Crystal; Symmetry; Method; Refractive index n (λ → ∞); ε∞; Refractive index n (λ = 589 nm); Birefringence Δn at long wavelengths; Optical anisotropy Δn (589 nm); Constringence
As2O6TbTl3; P-3m1, #164; r2SCAN shifted to the HSE06 gap; 2.17; 4.72; 2.27; 0.020; 0.043; 17